Computed values

the intermediate in the aqueous oxidation of the Ge-Si bond of GeH2-Si on an edge of a ten-atom cage cut from silicon and capped with H, as on a (100) face, with Si elsewhere (a cluster model of SiGe) by peracetic acid (3 further explicit waters, etchant at 1 mol/L, multistep oxidation; at this point: with the bond whole) was studied in B3LYP-D4/C-PCM, where its Ge-Si distance (bond to the leaving group) equals 2.403 Å.
the 2nd intermediate of water cleaving the Ge–Si bond of Ge(SiH3)(OH)2–SiH3 (cluster model, SiGe) in aqueous solution (4 further explicit waters, in pure water, associative path; at this point: with the bond broken and a new group on the center) was studied in B3LYP-D4/C-PCM, where its Ge-Si distance (bond to the leaving group) equals 4.082 Å.
the fifth transition state in the aqueous oxidation of the Ge-Si bond of Ge(SiH3)2(OH)-SiH3 (a cluster model of SiGe) by H2O2 with F⁻ (3 further explicit waters, etchant at 1 mol/L, its parts already together, multistep oxidation; at this point: Ge-O forms, O-O breaks and 3 H transfers) was studied in B3LYP-D4/C-PCM, where its Ge-Si distance (bond to the leaving group) equals 2.901 Å, its magnitude of the imaginary frequency equals 156 cm-1, its Ge-O distance (forming bond) equals 2.622 Å and its angle between the forming bond and the bond to the leaving group equals 36 degrees.